First-principles data

Q: What does DFT (r2SCAN) give for hexagonal InHf4N3 in P63/mmc, no. 194?
A: The E_form is -1.52 eV per atom.

Q: What does DFT (r2SCAN) give for rhombohedral Rb3Au3Sb2 in R-3m, no. 166?
A: The conduction-band effective mass is 0.39 m_e.

Q: What does DFT (r2SCAN) give for tetragonal Th2Au in I4/mcm, no. 140?
A: The E_form is -0.46 eV per atom.

Q: What does DFT (r2SCAN) give for cubic LiYPt2 in Fm-3m, no. 225?
A: The calculated VBM–CBM gap is 0.00 eV.

Q: What does DFT (r2SCAN) give for scheelite-type YPO4?
A: The r2SCAN electronic dielectric constant is 3.40.

Q: What does hybrid DFT (HSE06) give for monoclinic CuGe2P3 in Cc, no. 9?
A: The calculated VBM–CBM gap is 0.64 eV.
When CuGe2P3 (phase not stated) is measured, the band gap is 0.9 eV (298 K).

Task: estimate the DFT (r2SCAN) result for ThAg2As2 in P-3m1.
Answer: electronic part of the relative permittivity (εel) 15.39, wavenumber of the lowest optical phonon at the Γ point 66 cm^-1 and highest zone-centre phonon wavenumber with the longitudinal-optical (LO) correction 196 cm^-1

Task: estimate the DFT (r2SCAN) result for cubic SrIrAs in P213, no. 198.
Answer: E_form -0.90 eV per atom

Q: What does r2SCAN+rVV10 give for tetragonal CsBiTi2O6 in P4/mmm, no. 123?
A: The volume is 15.7 A^3/atom.

Task: estimate the DFT (r2SCAN) result for hexagonal Zr5Rh3 in P63/mcm, no. 193.
Answer: volumetric mass density 8.26 g/cm³, energy above the convex hull of competing phases 19 meV/atom, E_coh 6.24 eV per atom and total DOS at the Fermi energy 0.84 per eV per atom

Task: estimate the DFT (r2SCAN) result for KMg4BiAs2 in P4/mmm.
Answer: E_form -0.64 eV per atom

Q: What does QSGW give for cubic LaPtSb in F-43m, no. 216?
A: The lowest direct quasiparticle bandgap at the QSGW level is 0.68 eV.

Task: estimate the r2SCAN+rVV10 result for tetragonal YAgTe2 in P-421m, no. 113.
Answer: E_form -1.08 eV per atom

Task: estimate the DFT (r2SCAN) result for L21 Ru2MnGa.
Answer: maximum on-site magnetic moment 3.02 μ_B, magnetisation μ0M 0.00 T, modulus of the electron spin polarization P(EF) 0.0 % and FM stabilisation energy against the most favourable competing order -46.5 meV per magnetic atom

Q: What does DFT (r2SCAN) give for triclinic Ag3Pb2Mg2F11 in P-1, no. 2?
A: The calculated VBM–CBM gap is 1.53 eV.

Task: estimate the r2SCAN+rVV10 result for Tl2Au2ThTe4 in C2/m.
Answer: εs 30.9

Task: estimate the DFT (r2SCAN) result for TiRh2 in Pnma.
Answer: volume 14.2 A^3/atom

Task: estimate the r2SCAN+rVV10 result for orthorhombic K3SeF in Pnma, no. 62.
Answer: volumetric mass density 2.75 g/cm³ and E_coh 3.25 eV per atom

Task: estimate the r2SCAN+U result for rhombohedral CrF3 in R-3c, no. 167.
Answer: magnetic moment 0.00 μ_B/atom

Task: estimate the DFT (r2SCAN) result for ferroelectric Sn2P2S6.
Answer: εs 23.8
When it is measured, the static permittivity is 300 (ferroelectric, single crystal, along x-axis, 298 K, eps11, at 1 kHz, brown crystal).

Task: estimate the r2SCAN+rVV10 result for tetragonal NbO2F in P4/mmm, no. 123 (remark: without LO-TO splitting).
Answer: maximum zone-center phonon frequency (no LO-TO splitting) 477 cm^-1

Q: What does DFT (r2SCAN) give for rhombohedral TlInTeS in R3m, no. 160?
A: The E_form is -0.50 eV per atom.

Task: estimate the r2SCAN+rVV10 result for Li2PbBi2 in I4mm.
Answer: E_form -0.26 eV per atom

Q: What does r2SCAN+U give for rhombohedral SrNiF6 in R-3m, no. 166?
A: The magnetic moment is 0.00 μ_B/atom.

Task: estimate the DFT (r2SCAN) result for cubic CsAu in Fm-3m, no. 225.
Answer: electron DOS mass 1.042 m_e, minimum directional electron effective mass 0.394 m_e, electron effective mass in the heaviest direction 0.394 m_e, CB to CB+1 separation ΔE at the CBM k-point 2.05 eV, DOS effective mass md* for holes 2.514 m_e and effective hole mass mh* along the direction of smallest mass 0.846 m_e

Task: estimate the r2SCAN+rVV10 result for monoclinic SrY2Se4 in P2/m, no. 10.
Answer: volumetric mass density 4.61 g/cm³, energy above the convex hull of competing phases 41 meV/atom and E_coh 5.30 eV per atom
When SrY2Se4 (CaFe2O4 type, Pnma) is measured, the density is 5 g/cm³ (X-ray density).

Q: What does phonons alone in PBEsol, at 300 K give for hexagonal ScBeC in P63/mmc, no. 194?
A: The electron MFP at 300 K is 8.9 nm.

Q: What does DFT (PBEsol) give for rock-salt LaO in Fm-3m?
A: The 300 K nanowire resistivity for a square cross section 8 nm on a side is 24.1 μΩ cm.

Task: estimate the r2SCAN+rVV10 result for cubic SrHF in F-43m, no. 216.
Answer: volumetric mass density 3.69 g/cm³, energy above the convex hull of competing phases 25 meV/atom and E_coh 4.18 eV per atom

Task: estimate the DFT (r2SCAN) result for rhombohedral Ho6WO12 in R-3, no. 148.
Answer: volumetric mass density 9.03 g/cm³ and energy above the convex hull of competing phases -15 meV/atom

Q: What does DFT (r2SCAN) give for Heusler Co2TiAl in Fm-3m, no. 225?
A: The Fermi velocity vF is 5.48 10⁵ m/s.

Task: estimate the strained cells' levels (r2SCAN, without spin-orbit coupling) result for trigonal Y2CI2 in P-3m1, no. 164 (temperature: 300, bands: hse06, carriers: electrons, doping: 19).
Answer: deformation potential constant E1 for electrons 2.9 eV